First-principles data

With r2SCAN+rVV10, we obtain for Ge3SbSe6 (space group P21/m) a Ge–Se nearest-neighbor distance of 2.49 angstrom and a Sb–Se nearest-neighbor distance of 2.64 angstrom.

Calculations on C26H16N6 (space group P-1) with r2SCAN+rVV10 yield a C–H nearest-neighbor distance of 1.08 angstrom, a C–N nearest-neighbor distance of 1.15 angstrom and a C–C nearest-neighbor distance of 1.39 angstrom.